{"formula": "ordered HgS0.5Se0.5", "sg": "P3m1", "case": "neutral Hg vacancy defect (next to 1 S and 3 Se), 36-atom simulation cell, with respect to the elemental phases", "xc": "PET-OMat-S (machine-learned potential)", "defect formation enthalpy ΔHf [eV]": 1.7}
{"formula": "MgTi5", "sg": "P-6m2", "case": "neutral Ti-on-Mg antisite, 24-atom cell, Ti-rich", "xc": "PBEsol", "defect formation enthalpy ΔHf [eV]": 0.2}
{"formula": "RuRhPt2Al4", "sg": "P4mm", "case": "neutral Al vacancy defect (next to 8 Pt), 32-atom simulation cell, with respect to the elemental phases", "xc": "TM", "remark": "doubtful: it includes the strain energy of another functional's geometry", "defect formation enthalpy ΔHf [eV]": 1.7}
{"formula": "Sr2Au3AgGa4", "sg": "P-4m2", "case": "neutral Sr vacancy defect, 30-atom simulation cell, with respect to the elemental phases", "xc": "r2SCAN", "defect formation enthalpy ΔHf [eV]": 3.4}
{"formula": "Pt3Ni5", "sg": "Cmmm", "case": "neutral O interstitial, 32-atom cell, Pt-rich", "xc": "optPBE-vdW", "remark": "doubtful: it includes the strain energy of another functional's geometry", "defect formation enthalpy ΔHf [eV]": 0.7}
{"formula": "ordered InP0.5As0.375Sb0.125", "sg": "P3m1", "case": "neutral In-on-P antisite defect (site 4 of 4), 48-atom simulation cell, with respect to the elemental phases", "xc": "PBEsol", "remark": "doubtful", "defect formation enthalpy ΔHf [eV]": 1.9}
{"formula": "NbPt7", "sg": "C2/m", "case": "neutral Nb-on-Pt antisite defect (next to 12 Pt), 32-atom cell, Pt-rich growth conditions", "xc": "PBEsol", "defect formation enthalpy ΔHf [eV]": 0.7}
{"formula": "NbW", "sg": "P4/nmm", "case": "neutral W vacancy defect, 32-atom cell, W-rich growth conditions", "xc": "r2SCAN", "defect formation enthalpy ΔHf [eV]": 3.8}
{"formula": "Fr3TeSe", "sg": "P-6", "case": "neutral Te-on-Se antisite defect, 30-atom simulation cell, with respect to the elemental phases", "xc": "r2SCAN", "defect formation enthalpy ΔHf [eV]": 0.2}
{"formula": "SrPtWO6", "sg": "P312", "case": "neutral interstitial He atom, 27-atom simulation cell, with respect to the elemental phases", "xc": "HSE06", "defect formation enthalpy ΔHf [eV]": 0.5}
{"formula": "monoclinic Ba2CoSi2O7", "case": "neutral interstitial H atom, 24-atom simulation cell, with respect to the elemental phases", "xc": "r2SCAN", "defect formation enthalpy ΔHf [eV]": 1.7}
{"formula": "Nb8RuAl3C4", "sg": "Imm2", "case": "neutral C vacancy defect (site 2 of 2), 32-atom simulation cell, with respect to the elemental phases", "xc": "r²SCAN+SOC", "remark": "doubtful: it includes the strain energy of another functional's geometry", "defect formation enthalpy ΔHf [eV]": 2.8}